Formula, Space group, Theory, K_0 [GPa]
Ga2InSc3N6, Cm, MACE-MPA-0 (machine-learned potential), 195
MoHfSi2C4, P3m1, PET-OMat-S (machine-learned potential), 182
V2SiGe3, Amm2, PET-OMat-S (machine-learned potential), 141
SnSiC2, P6_3mc, PET-OMat-S+D3(BJ) (machine-learned potential), 163
β-MnNi, -, r²SCAN, 150
B2 ScAg, -, GGA-PBEsol, 91
Sn3In3Lu2, Pmm2, PET-OMAD-S (machine-learned potential), 62
Mo2NbCrC2, P3m1, PET-OMat-S (machine-learned potential), 235